First-principles data

With HSE06 on r2SCAN geometries, we obtain for an O atom (bonded to 2 In and 1 Zn; 3.44 Å from the defect) at interstitial H (charge -1; as H on metal; nearest metals In at 1.7 Å, Ga at 2.4 Å, In at 2.6 Å, In at 3.1 Å and In at 3.2 Å) in amorphous InGaZnO4 (remark: such values missed their lab check; a learned potential made the glass; usually not the lowest form at this charge) a ¹⁷O quadrupole coupling constant (C_Q) of 3.72 MHz.